First-principles data

At the r²SCAN level, the orthorhombic Y$_4$CN(1 0 1) surface (space group Imma) (3 Y termination above Y and, on the other side, N termination above 3 Y) shows an averaged surface energy E$_{surf}$ of 1.24 J m-2 and a tensile surface stress averaged over both faces and all in-plane directions of 0.2 N/m.